formula; symmetry; case; method; lattice parameter a [Å]; c [Å]; ρ [g/cm3]; average distance from each atom to its closest neighbor [Å]; shortest center-to-vertex distance in the Te coordination polyhedron [Å]; maximum first-shell bond length around tellurium [Å]
K4RbCsTe2H2; #139; under uniaxial strain of -3% in the [110] direction; r2SCAN meta-GGA; 7.658; 11.24; 3.188; 2.941; 3.829; 3.940